## SiC2N4 (Pn-3m), Rh substituting for Si, 1 in 8
r²SCAN+D3(BJ)-ATM results
calculated max. energy gap near EF: 3.257 eV
calculated E_LUMO − E_HOMO: 0.000 eV

## Ba₂CdB₂O₆ (No. 12), (100) facet, 12.7 Å thick layer
vdW-DF-cx results
valence band maximum below the vacuum level: 4.2 eV

## Sc₂As (No. 189), (10-10) facet, 6.3 Å thick layer
HSEsol results
workfunction: 3.5 eV

## Sc₃RuPt₂ (No. 123), neutral Pt monovacancy, 24-site supercell, all Δμ = 0 relative to the elemental phases
DFT-HSE06 results
remark: doubtful: it includes the strain energy of another functional's geometry
energy of formation: 3.1 eV

## Ta5Pt (C2/m), (110) surface, 12.7 Å film
DFT-r2SCAN results
surface energy per unit area: 2.9 J/m²

## IrAl₂O₆ (No. 136), neutral O monovacancy (site 2 of 2), 36-site supercell
DFT-r2SCAN results
electronic density of states near the Fermi level (within about 0.4 eV): 0.432 states/eV per atom

## alpha-PbCl2-type MnF₂, (001) facet, 6.9 Å thick layer
PBEsol+DMFT results
remark: not the ground state
largest persistent d-electron local moment in the paramagnet: 4.923 μ_B
largest unscreened (instantaneous) d-shell local moment: 4.930 μ_B

## scheelite-type LuVO₄
DFT-HSE06 results
unit-cell parameter a: 4.970 Å
unit-cell edge length c: 11.05 Å
mass density: 7.054 g/cm³
mean distance to the closest neighbouring atom: 1.810 Å
average distance from V to its 4 nearest neighbors: 1.710 Å
experiment: LuVO4 (zircon-type, I41/amd): density 6.266 g/cm³ (single crystal, 296 K, X-ray density, single-crystal X-ray diffraction)

## CaV2O5 (P21/m), Se substituting for O (next to 3 V), 1 in 20
MS-B86bl results
remark: doubtful: it includes the strain energy of another functional's geometry
substitution energy E_sub: 4.5 eV

## NbMoSi (No. 157), Sb incorporated on the Si sublattice (9-fold site), site fraction 1/9
DFT-r2SCAN results
electronic density of states near the Fermi level (within about 0.4 eV): 0.372 states/eV per atom

## NbW₃S₆Se₂ (No. 44)
DFT (LDA) results
remark: doubtful
electronic density of states near the Fermi level (within about 0.4 eV): 0.272 states/eV per atom

## K₂PtH₄ (No. 136), (100) facet, 11.1 Å thick layer
TM results
calculated bandgap: 3.0 eV

## ScZr₂PdCu₂Al₃ (No. 38), Cd incorporated on the Pd sublattice, site fraction 1/4
DFT-HSE06 results
electronic density of states near the Fermi level (within about 0.4 eV): 0.467 states/eV per atom

## RuPdO₄ (No. 65), (010) facet, 9.5 Å thick layer
DFT-PBEsol results
electronic density of states near the Fermi level (within about 0.2 eV): 0.999 states/eV per atom

## YB₂C₂ (No. 140), Ta incorporated on the Y sublattice, site fraction 1/8
DFT-HSE06 results
electronic density of states near the Fermi level (within about 0.4 eV): 0.135 states/eV per atom

## CaRh₃Sn₂ (No. 183), neutral Ca monovacancy, 36-site supercell, all Δμ = 0 relative to the elemental phases
DFT-r2SCAN results
energy of formation: 3.6 eV

## Co₃PdNi₂ (No. 123)
EAM (force field) results
volume: 12 Å³/atom

## Zr₆AlN (No. 148), (11-20) facet, 4.2 Å thick layer
DFT-PBEsol results
electronic density of states near the Fermi level (within about 0.2 eV): 1.272 states/eV per atom

## Mg₉In₂Al (No. 123), Cd incorporated on the Mg sublattice (site 1 of 4), site fraction 1/36
DFT-HSE06 results
substitution energy E_sub: -0.1 eV

## InAlO3 (R3c)
HISS results
calculated bandgap: 5.3 eV

## Nb3W3Mo2 (R-3m)
DFT-PBEsol results
electronic density of states near the Fermi level (within about 0.4 eV): 0.535 states/eV per atom

## Sc₃Hf₅N₈ (No. 166), neutral antisite Sc on the Hf sublattice (site 2 of 3), 32-site supercell
mBEEF results
electronic density of states near the Fermi level (within about 0.4 eV): 0.236 states/eV per atom

## YNiGe₂ (No. 63), (100) facet, 8.1 Å thick layer
DFT (LDA) results
electronic density of states near the Fermi level (within about 0.2 eV): 0.577 states/eV per atom

## ordered Cd₀.₄Zn₀.₆S (No. 8), (010) facet, 7.8 Å thick layer
DFT-PBEsol results
surface energy per unit area: 0.5 J/m²